First-principles data

We ran HSE06-D3(BJ)//r2SCAN+rVV10 on the reaction Mo(NtBu)2(NMe2)* + H2 → MoH(NtBu)2* + HNMe2 on amorphous MoO3 with 4.1 OH per nm² (a model of molybdenum's native oxide), carrying the product of O-H* + Mo(NtBu)2(NMe2)2 → O-Mo(NtBu)2(NMe2)* + HNMe2 (lateral cell area: 1.46 nm²) (remark: not checked against measurements; from a constrained structure, not a true saddle; one patch of a glass that a learned potential made) and found that its energy barrier with respect to the adsorbed state is 1.02 eV and its energy of the transition state with respect to the separated reactants is 0.90 eV.
When the reaction C6H6N* + H2 → aniline + H* at a full inhibitor layer of aniline (bound by aniline → C6H6N* + H*; 4.5 per nm²) on bare C54-TiSi2(001) (1.57 nm² cell) is calculated with rev-vdW-DF2//r2SCAN+rVV10 (remark: r2SCAN+rVV10 missed its lab check on layers' densities and losses; other bonds change too; the slab has a lower form), the reaction energy to the adsorbed products, relative to the separated reactants is -0.24 eV, the overall energy change of reaction from isolated reactants to isolated products is 1.37 eV and the E_des of the gaseous product is 1.61 eV.